MnCoO4 (C2/m), Cr substituting for Mn, 1 in 6 by rVV10 (remark: doubtful) → DOS within ~0.4 eV of E_F 0.530 states/eV per atom, electron spin polarization in an energy window around E_F 73.66 %, total magnetization of the cell 11.01 Bohr magnetons, largest local spin magnetic moment μ_spin 2.495 Bohr magnetons